DFT results

compound, space group, case, method, remark, thermoelectric power (TEP) at 300 K with doping of 1e+18 per cubic centimetre [μV/K], thermoelectric power (TEP) at 300 K with doping of 1e+19 per cubic centimetre [μV/K], thermoelectric power (TEP) at 300 K with doping of 1e+20 per cubic centimetre [μV/K], thermoelectric power (TEP) at 300 K with doping of 1e+21 per cubic centimetre [μV/K]
Cu2InAlTe4, I-4, electrons, r2SCAN+SOC, "The undoped crystal's own electrons and holes change the coefficient by 10 μV/K or more up to 10¹⁸ per cm³ at 900 K, and the second set's often at heavier doping and lower temperature too. Those values hang on the gap, and on giving electrons and holes the same relaxation time. r2SCAN usually makes a gap too narrow. HSE06 gives these bands a gap of 1.34 eV", -372, -199, -83, -33